Simulation summary

MgAuGaSe3 [Cm] was studied in HISS, where its calculated electronic band gap equals 1.05 eV.